Calculated properties

We ran rev-vdW-DF2 on an ordered monolayer of the thiol C12H10S (R-SH → RS* + ½ H2, R = biphenyl-4-yl) on Al(111) (clean surface) (remark: not checked against measurements; a thicker slab binds a little more weakly; a small difference, which magnifies errors) and found that its reaction energy per added molecule (on going from 3.63 to 4.15 per nm², negative if favourable) is -1.2 eV and its reaction energy per added molecule (on going from 4.15 to 4.84 per nm², negative if favourable) is -0.9 eV.

We ran ωB97M-V/SMD//B3LYP-D4 on the intermediate in the aqueous cleavage of the Si-N bond of Si(NH2)2(OH)-NH2 (a cluster model of silicon nitride) by HF2⁻ with NH4⁺ (3 further explicit waters, etchant at 1 mol/L, its parts already together, associative path; at this point: adduct) and found that its Si-N Wiberg bond order (bond to the leaving group) is 0.40, its intrinsic atomic orbital charge on the central Si is 1.80 e, its intrinsic atomic orbital charge on the leaving N is -0.77 e and its Si-F Wiberg bond order (new bond) is 0.48.

When the solute Mn on the (0001) surface of Ru [P63/mmc] (unreconstructed, with the A step (close-packed, with a square microfacet), on the vicinal (01-19) surface with terraces 10.5 Å wide on average, between A and B steps in turn, one Mn per 8.1 Å of step) is calculated with r²SCAN+rVV10 on rescaled PBEsol geometries (remark: this method missed its lab check; a single point with large forces left, so relaxing it would change the energy; the sites may be in unlike magnetic states; this functional magnetizes the slab), the binding energy to the step (from its best terrace site to its best step site, positive if it gathers at steps) is 0.31 eV, the change in the step energy per length (on moving the Mn from the terrace to the step) is -38 meV/Å, the log10 of the ratio of its best step site's occupancy to its best terrace site's (dilute Boltzmann estimate at 25 °C) is 5.2, the log10 of the ratio of its best step site's occupancy to its best terrace site's (dilute Boltzmann estimate at 200 °C) is 3.3 and the log10 of the ratio of its best step site's occupancy to its best terrace site's (dilute Boltzmann estimate at 400 °C) is 2.3.

We ran HSE06 on Cd on Ga's site next to Zn on Ga's site in zinc-blende GaP [F-43m] (charge -1, spin 1/2, about Cs symmetry, nucleus: P with 3 Ga at 2.33 to 2.35 Å and 1 Cd at 2.51 Å, 4.07 Å from the atom with the most spin) (remark: the isotropic part lacks core polarization) and found that its isotropic ³¹P hyperfine coupling a is 43.3 MHz and its axial ³¹P hyperfine coupling b (A∥ = a + 2b) is 34.6 MHz.

We ran ωB97M-V/C-PCM//B3LYP-D4 on the aqueous cleavage of the Si-Si bond of SiF3-SiH(SiH3)2 (a cluster model of silicon) by OH⁻ (3 further explicit waters, etchant at 1 mol/L, associative path) (remark: this method missed its lab check; no saddle was found, so a constrained structure stands in for it) and found that its Gibbs energy of the first transition state relative to the separated reactants (Si-O forms and H transfer, 25 °C) is 35.6 kJ/mol.

We ran r²SCAN on r²SCAN+rVV10 geometries on a Si atom (in C3H9Si; bonded to 3 C, and to O of the surface) of reacted SiMe3Cl (split into C3H9Si (on O) and Cl (on Ti)) on clean rutile TiO2(110) (coverage 0.87 per nm²) (remark: other products may be lower) and found that its Bader charge of Si (ground state) is 2.88 e, its Bader charge of Si (with the core hole, counting its charge) is 2.19 e and its adsorbate's gain of Bader electrons with the core hole (which overstates the charge transfer) is 0.26.

When the gas-phase formation of ZrH3Cl and HCl from ZrH2Cl2 and H2 by protonolysis is calculated with ωB97X-D3(BJ), the reaction entropy at 298 K and 1 bar is 19.0 J/(mol K) and the zero-point contribution to the reaction enthalpy is 2.2 kJ/mol.

We ran r²SCAN+rVV10//rev-vdW-DF2 on the elementary step cyclo[CH2CH2CH2CH2CH2]* → cyclo[CH2CH2CH2CH2CH]* + H* on C54-type TiSi2(131) with mixed Si/Ti termination (lattice setting a < b < c) (remark: the same calculation in rev-vdW-DF2 missed its lab check) and found that its activation barrier from the adsorbed reactant is 0.78 eV and its energy of the transition state relative to the gas-phase reactant is -0.07 eV.

When a free-standing 1.08 nm thick (0001) film of Os (osmium) [P63/mmc, No. 194] (5 atomic layers, with 7.7 O atoms/nm² adsorbed in an ordered layer on the top face, 300 K, current along [1-100]) is calculated with PBEsol + non-self-consistent spin-orbit coupling on rescaled r²SCAN geometries (remark: not checked against measurements), the ballistic conductance per width (Fermi level shifted by -0.2 eV) is 15.3 G₀/nm, the ballistic conductance per width (Fermi level shifted by -0.1 eV) is 16.1 G₀/nm, the ballistic conductance per width (Fermi level shifted by +0.1 eV) is 16.2 G₀/nm and the ballistic conductance per width (Fermi level shifted by +0.2 eV) is 16.6 G₀/nm.

We ran B3LYP-D4/C-PCM with no outer waters on the uncharged aqueous species [Bi(C4H3O6)(H2O)3] (roughly octahedral, singlet, ligand bound by 1 alcohol O and 2 carboxyl O, protonated at alcohol O; ligand, in any protonation state: L-tartrate) and found that its O-H bond length of the most positive H is 0.972 Å, its zero-point energy is 393.2 kJ/mol and its coordination number of Bi is 6.

We ran r²SCAN on an O atom (bonded to 2 In and 1 Ga; 2.97 Å from the defect) at an O vacancy holding one H (charge -1; as H on metal; the missing O was bonded to 1 In, 1 Ga and 2 Zn; nearest metals Ga at 1.8 Å, Zn at 2.1 Å, In at 2.4 Å, Zn at 2.7 Å and Ga at 3.2 Å) in a-InGaZnO (In:Ga:Zn = 3:2:1) (remark: such values missed their lab check; a learned potential made the glass; it may ionize in a larger cell; metals trap two of the electrons, and in HSE06 such forms are almost never as stable as charge +1; the sign means little, as η is near 1) and found that its quadrupole coupling C_Q of ¹⁷O is 4.44 MHz and its field-gradient asymmetry η is 0.90.

When copper at the boron position in zinc blende BN (charge -1, spin 1/2, about Cs symmetry, nucleus: Cu with 4 N at 1.81 to 1.82 Å, part of the defect and with the most spin) is calculated with PBEsol on HSE06 geometries (remark: transition-metal guests' couplings missed their lab check; much of the isotropic part may be the PAW potential's error; the orbital term is left out, and may be large), the isotropic ⁶³Cu hyperfine coupling a is -110 MHz.

We ran PBEsol on r²SCAN+rVV10 geometries on ferroelectric orthorhombic (Pca2_1) Hf0.5Zr0.5O2(001) sandwiched between TiN(110) electrodes under short-circuit conditions (8 cation planes thick, ordered alloy, rock-salt TiN strained to fit the film, abrupt single-domain model, polarization counted from cubic fluorite) (remark: the same calculation in r2SCAN+rVV10 missed its lab check; includes any change in the interface's bonding) and found that its change in the electron barrier on polarization switching (pointing away from the electrode minus toward it) is 1.32 eV.

When Hf on Al's site next to N on O's site in alpha-Al2O3 [R-3c] (charge -1, spin 1/2, about C1 symmetry, nucleus: Hf with 1 N at 2.05 Å and 5 O at 2.06 to 2.21 Å, part of the defect and with the most spin) is calculated with DD-PBE0 on HSE06 geometries, the net spin on the atom (in its Voronoi cell) is 0.644 electrons.

We ran a collision-limit estimate on r²SCAN-D4//PBE0-D3(BJ) on the gas-phase reaction TiBr(OMe)3 → TiBr(OMe)2 + OMe (remark: not checked against measurements) and found that its log10 of an upper bound on the high-pressure rate constant in s⁻¹ (200 °C) is -24.3, its log10 of an upper bound on the high-pressure rate constant in s⁻¹ (300 °C) is -16.6 and its log10 of an upper bound on the high-pressure rate constant in s⁻¹ (400 °C) is -11.2.

We ran HSE06 on extra O atom at an interstitial site near the amorphous HfO2/amorphous InGa3Zn2O8 interface (0.1 Å into the amorphous HfO2 from interface 2, bonded to 1 Hf + 2 O at charge +2, bonded to 2 Hf + 1 In at charge -2) (remark: one site in one model; not converged with the cell's size; this method missed its lab check) and found that its effective correlation energy U (charge -1) is -0.82 eV.